| formula | space group | system | functional | half the trace of the surface stress tensor (tensile positive) [N/m] |
|---|---|---|---|---|
| (110) La$_{3}$Ga$_{2}$Sn$_{3}$ surface | Cmcm | outermost layer Sn, subsurface Sn and 2 La | r2SCAN | 0.2 |
| Mo2N | Pbcn | (100) surface, ending in half a plane of N over 2 Mo | r2SCAN | 0.9 |